Calculated properties

HSE06 ΔSCF on r2SCAN geometries gives the complex formed by an Ag-on-Zn substitution and a Zn vacancy in sphalerite (zinc(II) sulfide) (charge -1, atom: S with 1 S at 2.15 Å and 2 Zn at 2.38 Å, 1.8 Å from the defect) (remark: such values missed their lab check, which had only other elements) an EB(S 2p) − EB(S 2p, perfect crystal) of 0.43 eV.